Computed values

formula & case & functional & remark & result \\
\hline
clean W(110) & tris(tert-butoxy)(hydroxy)silane adsorbed on a full inhibitor layer of (dimethylamino)trimethylsilane (bound by SiMe3(NMe2) → SiC5H14N* + ½ H2; 2.0 per nm²), 1.48 nm² supercell & transition-state theory on optB88-vdW//r2SCAN+rVV10 & not checked against measurements; with estimated vibrations & Arrhenius activation energy for molecular desorption (250 °C) 1.01 eV; log10 of the first-order rate constant for molecular desorption in s⁻¹ at 150 °C 7.6; log10 of the first-order rate constant for molecular desorption in s⁻¹ at 250 °C 9.9; log10 of the first-order rate constant for molecular desorption in s⁻¹ at 350 °C 11.5 \\
Si(100)-(2×1), with one H on each dimer atom, carrying the product of RuO4 → RuO3* + O* (with further changes of bonds, opening one of the surface's Si-Si bonds, with one of its O inserted into a bond of the surface) & reaction RuO(μ-O)2* + H2 → RuH(OH)(μ-O)2*, 1.18 nm² supercell & r2SCAN+rVV10 & not checked against measurements; other bonds change too; the precursor's own reaction is doubtful; the reference surface relaxed to a lower form; the surface rearranged as it relaxed & energy of the adsorbed products relative to the separated reactants -1.37 eV \\
clean Pt(111) & MoO2Cl2 adsorbed on a full inhibitor layer of butylphosphonic acid (bound by BuPO3H2 → PC4H10O3* + ½ H2; 4.8 per nm²), less one molecule per cell,, 1.67 nm² supercell & transition-state theory on r2SCAN+rVV10 & not checked against measurements; the reference layer relaxed to a lower form; with estimated vibrations & Arrhenius activation energy for molecular desorption (400 °C) 1.72 eV; log10 of the attempt frequency for molecular desorption in s⁻¹ at 400 °C 17.4; log10 of the first-order rate constant for molecular desorption in s⁻¹ at 250 °C 0.8; log10 of the first-order rate constant for molecular desorption in s⁻¹ at 400 °C 4.5; log10 of the first-order rate constant for molecular desorption in s⁻¹ at 550 °C 6.9 \\
bare Mo(110) & reaction [C6H12BO2]* + MoO2Cl2 → Cl* + [C6H12BO2]MoO2Cl* at a full inhibitor layer of pinacolborane (bound by HBpin → BC6H12O2* + ½ H2; 2.6 per nm²), 1.54 nm² cell, gas at 10 Pa & transition-state theory on r2SCAN+rVV10 & not checked against measurements; from a constrained structure, not a true saddle; the top may be a constrained point on the way into the layer; with estimated vibrations & log10 of the reverse rate constant in s⁻¹ at 400 °C -17.5; log10 of the reaction probability at 400 °C -5.7 \\
clean Cu(111) & reaction HfCl4 → HfCl3* + Cl* at a full inhibitor layer of CF3C2H4SH (bound by CF3C2H4SH → C3H4SF3* + ½ H2; 6.1 per nm²), 1.48 nm² supercell & r2SCAN+rVV10 & a surface atom is drawn up, over an unknown barrier; an unconfirmed saddle & atoms-in-molecules (AIM) charge of the reacting Cu atom at the transition state 0.55 e; atoms-in-molecules (AIM) charge of the reacting Hf atom at the transition state 2.51 e; atoms-in-molecules (AIM) charge of the reacting Cl atom at the transition state -0.69 e \\
pristine TiN(100) & Mo(CO)6 adsorbed on a full inhibitor layer of 2,2,6,6-tetramethyl-3,5-heptanedione (enol) (bound by Hthd → C11H19O2* + ½ H2; 1.7 per nm²), 1.78 nm² supercell & optB88-vdW//r2SCAN+rVV10 & not checked against measurements; its electronic state is in doubt & adsorption energy for molecular (undissociated) adsorption, negative if favourable -0.65 eV \\
OH-terminated wz-CoO(0001), 5.7 bridge-bonded OH per nm², a model for cobalt's native oxide & reaction C6H11O* + H* → C6H12O at a full inhibitor layer of 3-hexyne (bound by hexyne + H* → C6H11*; 2.8 per nm²), 1.40 nm² supercell & transition-state theory on HSE06-D3(BJ)//r2SCAN+rVV10 & r2SCAN+rVV10 missed its lab check on layers' densities and losses & Arrhenius activation energy of the gaseous product's desorption step, 250 °C 0.80 eV; common logarithm of k$_{des}$ in s⁻¹ for the volatile product at 250 °C 10.8 \\
bare Ru(0001) & reaction MoO2(acac)2 → MoO(acac)2* + O* (MoO2(acac)2 = bis(acetylacetonato)dioxomolybdenum), 1.57 nm² cell, gas at 10 Pa & transition-state theory on rev-vdW-DF2//r2SCAN+rVV10 & this method missed its lab check on sticking probabilities; a bond of the adsorbed molecule is much longer than in the gas; an unconfirmed saddle; with estimated vibrations & log10 k$_{fwd}$ (k$_{fwd}$ in s⁻¹, adsorbed reactant) at 250 °C 12.5 \\
bare amorphous HfO$_{2}$ surface & reaction [C6H6N]* + Ru(tmm)(CO)3 → [C6H6N]Ru(tmm)(CO)2* + CO (Ru(tmm)(CO)3 = tricarbonyl(trimethylenemethane)ruthenium) at a full inhibitor layer of aniline (bound by aniline → C6H6N* + H*; 1.7 per nm²), 1.19 nm² supercell & HSE06-D3(BJ)//r2SCAN+rVV10 & not checked against measurements; one patch of a glass that a learned potential made & energy of the adsorbed products relative to the separated reactants 0.89 eV; reaction energy including product desorption, relative to the separated reactants 0.80 eV \\
clean Co(0001) & (1,3-cyclohexadiene)(p-cymene)ruthenium adsorbed, 1.47 nm² supercell & r2SCAN+rVV10 & a lower, reacted state exists & minimum interatomic distance between C of the adsorbed molecule and Co of the substrate surface 2.21 Å; relative lengthening of the molecule's most elongated C-H bond upon adsorption 6 %; net charge of the adsorbed molecule by Bader charge analysis -0.12 e \\
a-Al$_{2}$O$_{3}$ (7.2 OH/nm²) & reaction O-H* + SiPh(OMe)3 → O-SiPh(OMe)2* + MeOH (SiPh(OMe)3 = trimethoxy(phenyl)silane), 2.22 nm² supercell & optB88-vdW//r2SCAN+rVV10 & r2SCAN+rVV10 missed its lab check on barriers; a higher saddle may lie on the way; an unconfirmed saddle; one patch of a glass that a learned potential made; the saddle may be that of another motion; the slab has a lower form & E$_{a}$ from the adsorbed state 1.22 eV; transition-state level, with the zero of energy at the separated reactants -0.61 eV \\
AlN(0001), with NH2 on three in four of the top Al atoms and NH3 on the rest, carrying the product of Mo(MeCp)(CO)2(NO) → Mo(MeCp)(CO)(NO)* + CO & reaction Mo(MeCp)(CO)(NO)* + H2 → Mo(MeCp)(CO)(NO)(H2) (which leaves the surface), 1.00 nm² supercell, gas pressure 10 Pa & transition-state theory on HSE06-D3(BJ)//r2SCAN+rVV10 & not checked against measurements; the polar slab has an unscreened field & log10(net TOF / s⁻¹) at 150 °C, without competing reactions -6.4; log10(net TOF / s⁻¹) at 250 °C, without competing reactions -4.4; log10(net TOF / s⁻¹) at 350 °C, without competing reactions -3.1; log10(net TOF / s⁻¹) at 450 °C, without competing reactions -2.2 \\
SiO$_{2}$(101) (α-cristobalite, 4.9 single SiOH/nm²) & tricarbonyl(trimethylenemethane)ruthenium adsorbed, 1.63 nm² supercell & transition-state theory on r2SCAN+rVV10 & not checked against measurements & Arrhenius activation energy for molecular desorption (250 °C) 0.48 eV; log10 of the attempt frequency for molecular desorption in s⁻¹ at 250 °C 16.7; log10 of the first-order rate constant for molecular desorption in s⁻¹ at 150 °C 11.0; log10 of the first-order rate constant for molecular desorption in s⁻¹ at 250 °C 12.1; log10 of the first-order rate constant for molecular desorption in s⁻¹ at 350 °C 12.8 \\
hydroxylated wurtzite ZnO(0001), with 5.6 bridging OH per nm² & reaction [C4H9S]* + HfCl4 → Cl* + [C4H9S]HfCl3* at a full inhibitor layer of butanethiol (bound by BuSH + OH* → C4H9S* + H2O; 5.5 per nm²), 1.44 nm² cell, gas at 10 Pa & transition-state theory on HSE06-D3(BJ)//r2SCAN+rVV10 & not checked against measurements; from a constrained structure, not a true saddle; in the adsorbed product the ligand only bridges to the surface; other bonds change too; the polar slab has an unscreened field; the top may be a constrained point on the way into the layer; the top of the way in, as none of the reaction's own was located; with estimated vibrations & log10 of the reverse rate constant in s⁻¹ at 250 °C -1.6 \\
amorphous MoO3 with 4.1 OH per nm² (a model of molybdenum's native oxide), carrying the product of O-H* + MoO2(acac)2 → O-MoO2(acac)* + Hacac & reaction MoO2(acac)* + H2 → MoHO(OH)(acac)*, 1.46 nm² cell & ωB97M-V//r2SCAN+rVV10 & not checked against measurements; a structure isn't fully relaxed; one patch of a glass that a learned potential made; the precursor's own reaction is doubtful & E$_{a}$ from the adsorbed state 1.98 eV \\
CoSi$_{2}$(111) terminating in a Si-Co-Si sandwich layer, without adsorbates & MoCl5 adsorbed on a full inhibitor layer of (dimethylamino)trimethylsilane (bound by SiMe3(NMe2) → SiC5H14N* + H*; 2.7 per nm²), less one molecule per cell,, 1.10 nm² supercell, gas pressure 10 Pa & transition-state theory on rev-vdW-DF2//r2SCAN+rVV10 & not checked against measurements; the adsorbed precursor is ionized, so this holds only at about one per cell; with estimated vibrations & log10(equilibrium coverage) of the molecularly adsorbed species at 400 °C, as a fraction of sites and with reactions neglected -4.5 \\